Calculated properties

gaseous Ta(O)H2, name: dihydridooxotantalum by binary-encounter-Bethe (BEB) theory on G0W0 levels//ωB97X-D3(BJ) (remark: not checked against measurements) -> total electron-impact ionization cross section at the peak 7.66 Å², electron energy E_max at peak ionization cross section 72 eV
gaseous SiCl(OEt), name: chloro(ethoxo)silicon by binary-encounter-Bethe (BEB) theory on Hartree-Fock orbitals with an ωB97M-V threshold (remark: this method missed its lab check) -> total electron-impact ionization cross section at the peak 12.6 Å²
gaseous HfS, name: hafnium monosulfide by binary-encounter-Bethe (BEB) theory on G0W0 levels//ωB97X-D3(BJ) (remark: not checked against measurements) -> total electron-impact ionization cross section at the peak 10.8 Å², electron energy E_max at peak ionization cross section 50 eV
gaseous Sn(iPr), name: isopropyltin by binary-encounter-Bethe (BEB) theory on Hartree-Fock orbitals with an ωB97M-V threshold (remark: this method missed its lab check) -> total electron-impact ionization cross section at the peak 13.2 Å²
gaseous Zr(NH2)(NMe2)2, name: amidobis(dimethylamido)zirconium by binary-encounter-Bethe (BEB) theory on G0W0 levels//ωB97X-D3(BJ) (remark: not checked against measurements) -> total electron-impact ionization cross section at the peak 26.7 Å², electron energy E_max at peak ionization cross section 70 eV
gaseous TiCp(OMe)3, name: (cyclopentadienyl)trimethoxotitanium by binary-encounter-Bethe (BEB) theory on G0W0 levels//ωB97X-D3(BJ) (remark: not checked against measurements) -> total electron-impact ionization cross section at the peak 30.7 Å², electron energy E_max at peak ionization cross section 78 eV
gaseous SBr, name: sulfur monobromide by binary-encounter-Bethe (BEB) theory on G0W0 levels//ωB97X-D3(BJ) (remark: this method missed its lab check) -> total electron-impact ionization cross section at the peak 8.07 Å²
gaseous SiH(NH2)3, name: triaminosilane by binary-encounter-Bethe (BEB) theory on G0W0 levels//ωB97X-D3(BJ) (remark: this method missed its lab check) -> total electron-impact ionization cross section at the peak 12.1 Å²
gaseous TeF, name: tellurium monofluoride by binary-encounter-Bethe (BEB) theory on G0W0 levels//ωB97X-D3(BJ) (remark: this method missed its lab check) -> total electron-impact ionization cross section at the peak 6.13 Å²
gaseous CdS, name: cadmium monosulfide by binary-encounter-Bethe (BEB) theory on G0W0 levels//ωB97X-D3(BJ) (remark: this method missed its lab check) -> total electron-impact ionization cross section at the peak 10.1 Å²
gaseous SCl3, name: sulfur trichloride by binary-encounter-Bethe (BEB) theory on G0W0 levels//ωB97X-D3(BJ) (remark: this method missed its lab check) -> total electron-impact ionization cross section at the peak 14.1 Å²
gaseous InCl3(OH2), name: aquatrichloroindium by binary-encounter-Bethe (BEB) theory on G0W0 levels//ωB97X-D3(BJ) (remark: this method missed its lab check) -> total electron-impact ionization cross section at the peak 16.4 Å²
gaseous GaMe(NH2), name: amido(methyl)gallium by binary-encounter-Bethe (BEB) theory on Hartree-Fock orbitals with an ωB97M-V threshold (remark: this method missed its lab check) -> total electron-impact ionization cross section at the peak 8.80 Å²
gaseous tBuCOOH, name: pivalic acid by binary-encounter-Bethe (BEB) theory on G0W0 levels//ωB97X-D3(BJ) (remark: this method missed its lab check) -> total electron-impact ionization cross section at the peak 16.4 Å²
gaseous Zr(SH)4, name: tetrakis(sulfanyl)zirconium by binary-encounter-Bethe (BEB) theory on G0W0 levels//ωB97X-D3(BJ) (remark: not checked against measurements) -> total electron-impact ionization cross section at the peak 21.7 Å², electron energy E_max at peak ionization cross section 61 eV
gaseous SiH2(SiMe3), name: dihydrido(trimethylsilyl)silicon by binary-encounter-Bethe (BEB) theory on G0W0 levels//ωB97X-D3(BJ) (remark: this method missed its lab check) -> total electron-impact ionization cross section at the peak 18.0 Å²
gaseous AlH2Ph, name: dihydrido(phenyl)aluminium by binary-encounter-Bethe (BEB) theory on G0W0 levels//ωB97X-D3(BJ) (remark: this method missed its lab check) -> total electron-impact ionization cross section at the peak 18.1 Å²
gaseous NbFCl3, name: trichlorofluoroniobium by binary-encounter-Bethe (BEB) theory on G0W0 levels//ωB97X-D3(BJ) (remark: not checked against measurements) -> total electron-impact ionization cross section at the peak 15.5 Å², electron energy E_max at peak ionization cross section 75 eV
gaseous Fe(CO)3(NMe3), name: tricarbonyl(trimethylamine)iron by binary-encounter-Bethe (BEB) theory on G0W0 levels//ωB97X-D3(BJ) (remark: not checked against measurements) -> total electron-impact ionization cross section at the peak 25.2 Å², electron energy E_max at peak ionization cross section 88 eV
gaseous c-C4HF7, name: heptafluorocyclobutane by binary-encounter-Bethe (BEB) theory on G0W0 levels//ωB97X-D3(BJ) (remark: this method missed its lab check) -> total electron-impact ionization cross section at the peak 14.2 Å²
gaseous B(NMe2)2, name: bis(dimethylamido)boron by binary-encounter-Bethe (BEB) theory on G0W0 levels//ωB97X-D3(BJ) (remark: this method missed its lab check) -> total electron-impact ionization cross section at the peak 19.3 Å²
gaseous SnMe2(OMe)2, name: dimethoxodimethyltin by binary-encounter-Bethe (BEB) theory on Hartree-Fock orbitals with an ωB97M-V threshold (remark: this method missed its lab check) -> total electron-impact ionization cross section at the peak 17.8 Å²
gaseous Se(NH2)(NEtMe), name: amido(ethylmethylamido)selenium by binary-encounter-Bethe (BEB) theory on G0W0 levels//ωB97X-D3(BJ) (remark: this method missed its lab check) -> total electron-impact ionization cross section at the peak 19.0 Å²
gaseous AlCl2(Me-amd), name: dichloro(N,N'-dimethylacetamidinato)aluminium by binary-encounter-Bethe (BEB) theory on Hartree-Fock orbitals with an ωB97M-V threshold (remark: this method missed its lab check) -> total electron-impact ionization cross section at the peak 21.8 Å²
gaseous ReS, name: rhenium monosulfide by binary-encounter-Bethe (BEB) theory on G0W0 levels//ωB97X-D3(BJ) (remark: not checked against measurements; a ground state's spin is unsure) -> total electron-impact ionization cross section at the peak 11.2 Å², electron energy E_max at peak ionization cross section 58 eV
gaseous Al(tBu)3, name: tris(tert-butyl)aluminium by binary-encounter-Bethe (BEB) theory on Hartree-Fock orbitals with an ωB97M-V threshold (remark: this method missed its lab check) -> total electron-impact ionization cross section at the peak 35.6 Å²
gaseous IrF6, name: iridium hexafluoride by binary-encounter-Bethe (BEB) theory on G0W0 levels//ωB97X-D3(BJ) (remark: not checked against measurements) -> total electron-impact ionization cross section at the peak 11.6 Å², electron energy E_max at peak ionization cross section 117 eV
gaseous [CuCl]2, name: copper monochloride dimer by binary-encounter-Bethe (BEB) theory on G0W0 levels//ωB97X-D3(BJ) (remark: not checked against measurements) -> total electron-impact ionization cross section at the peak 13.5 Å², electron energy E_max at peak ionization cross section 106 eV
gaseous SnMe2(SiH3), name: dimethyl(silyl)tin by binary-encounter-Bethe (BEB) theory on Hartree-Fock orbitals with an ωB97M-V threshold (remark: this method missed its lab check) -> total electron-impact ionization cross section at the peak 14.9 Å²
gaseous AlH(OH)2, name: hydridodihydroxoaluminium by binary-encounter-Bethe (BEB) theory on Hartree-Fock orbitals with an ωB97M-V threshold (remark: this method missed its lab check) -> total electron-impact ionization cross section at the peak 6.40 Å²
gaseous Mo(NtBu)F, name: (tert-butylimido)fluoromolybdenum by binary-encounter-Bethe (BEB) theory on G0W0 levels//ωB97X-D3(BJ) (remark: not checked against measurements) -> total electron-impact ionization cross section at the peak 20.2 Å², electron energy E_max at peak ionization cross section 77 eV
gaseous MoO2(NEtMe), name: (ethylmethylamido)dioxomolybdenum by binary-encounter-Bethe (BEB) theory on G0W0 levels//ωB97X-D3(BJ) (remark: not checked against measurements) -> total electron-impact ionization cross section at the peak 18.9 Å², electron energy E_max at peak ionization cross section 80 eV